DFT results

free-standing (101)-oriented anatase TiO2 film (I41/amd, 6 cation layers thick), 2×1 surface cell, unpassivated surfaces, 1 Mg_Ti and 1 V_O per 39 Å² supercell, dopants in the first (outermost) cation layer by r2SCAN+rVV10 (remark: not checked against measurements) -> solution energy (taking up rock-salt MgO and giving off rutile TiO2) 0.735 eV per Mg, change on doping in the vacuum-level step (face near the dopants minus far face) -0.51 eV
m-zirconium(IV) oxide, Ga_Zr-V_O complex, charge 0, spin 1/2, on the O site with 3 Zr at a mean 2.09 Å, about C1 symmetry, nucleus: Zr with 6 O at 2.04 to 2.26 Å, with the most spin by DFT-HSE06 (remark: this charge is never the stable one) -> net spin on the atom (in its Voronoi cell) 0.296 electrons, net s spin on the atom (in its PAW sphere) 0.028 electrons, net p spin on the atom (in its PAW sphere) 0.006 electrons, net d spin on the atom (in its PAW sphere) 0.119 electrons, net f spin on the atom (in its PAW sphere) 0.001 electrons
reaction ZrCpCl* → Zr(Cp)* + Cl* on Al-terminated D023-ZrAl3(110) by harmonic transition-state theory on RPBE//rev-vdW-DF2 -> log10 of the forward rate constant in s⁻¹ (200 °C) 8.2, log10 of the forward rate constant in s⁻¹ (300 °C) 9.0, log10 of the forward rate constant in s⁻¹ (400 °C) 9.6, log10 of the backward rate constant in s⁻¹ (300 °C, per site at unit coverages) 6.7
polar o-Hf0.5Zr0.5O2 co-doped on the cation sublattice with La (9.38%) and V (9.38%), cell and ions relaxed to zero stress, single Hf13Zr13La3V3O64 SQS cell by r2SCAN+rVV10 (remark: the polar phase is strongly distorted) -> effective coordination number of La 6.8, mean bond length of La 2.387 Å, effective coordination number of Hf 6.1, mean bond length of Hf 2.111 Å, effective coordination number of Zr 6.3, mean bond length of Zr 2.133 Å
ZrB2 (zirconium boride) in #191, In_B by RPBE on r2SCAN geometries (remark: not checked against measurements; may not be converged with the cell's size) -> solution energy (against bulk In and bulk B) 6.78 eV
β-Si3N4(0001) with 6.0 F and 6.0 NH per nm², Br atom (bonded to Hf; one of 4 alike) of intact adsorbed HfBr4, coverage 0.67 per nm² by PBEsol ΔSCF on r2SCAN+rVV10 geometries (remark: its lab check passed, but had no case like this) -> core-level Br 3d5/2 binding energy (from the vacuum level of the adsorbate-free surface, calibrated to one measured line) 74.86 eV
clean InP(110) surface, neutral Ge atom on In's site, surface supercell of 1.47 nm² by rev-vdW-DF2//r2SCAN+rVV10 (remark: r2SCAN+rVV10 missed its lab check; may include the trapping of the dopant's carrier) -> segregation energy from the sixth atomic layer to the top atomic layer (negative if favourable) -0.48 eV, segregation energy from the sixth atomic layer to the second atomic layer (negative if favourable) -0.16 eV, segregation energy from the sixth atomic layer to the third atomic layer (negative if favourable) -0.11 eV, segregation energy from the sixth atomic layer to the fourth atomic layer (negative if favourable) -0.01 eV
3C-carborundum, W_Si, net spin moment: 0 μB for charge +2, 1 μB for charge +1 by DFT-HSE06 (remark: such barriers missed their lab check, and real ones can be far lower) -> Marcus capture barrier (electron capture at charge +2) 0.49 eV, classical capture barrier from the configuration-coordinate curves (hole capture at charge +1) 0.47 eV, Marcus capture barrier (hole capture at charge +1) 0.47 eV